Computed values

compound & space group & functional & result \\
\hline
(0001) CuPt$_3$As$_8$ surface & R$\bar{3}$, rhombohedral & r2SCAN+rVV10 & γ$_{surf}$ 1.46 J m⁻² \\
In$_2$Ti$_6$N & P4/mmm, tetragonal & DFT (r2SCAN) & ΔH$_f$ -0.63 eV atom⁻¹ \\
ScK$_5$O$_4$ & Pmmn, orthorhombic & an optimally tuned hybrid (PBE-based) & calculated difference between the minimum direct gap and the fundamental gap with the optimally tuned hybrid functional 0.00 eV; short-range HFX fraction α$_{SR}$ (tuned) 26.8 %; quadratic spread of the Wannier function used to tune the functional 1.27 Å² \\
KPtSn2 & Cmcm & DFT (r2SCAN) & bulk modulus B$_0$ 34 GPa \\
DyCoGa & Pnma & DFT (r2SCAN) & shear modulus μ 47 GPa; Young's modulus 119 GPa \\
Mg2ZnAs2 & P3m1 & HSE06 with spin-orbit coupling where it matters, at 300 K & density of states effective mass of holes calculated with the HSE06 hybrid functional 0.53 m_0 \\
Mg2HgF6 & P-31m & hybrid DFT (HSE06) & calculated minimum direct band gap 5.80 eV; calculated E$_{gap}$ with SO coupling 4.93 eV \\
perovskite potassium zinc trifluoride & Pm$\bar{3}$m, cubic & the study of doping limits (r2SCAN, against HSE06's band edges) & n-type Fermi-level pinning position below the conduction band edge 0.84 eV; p-type doping limit relative to the valence band maximum -0.87 eV \\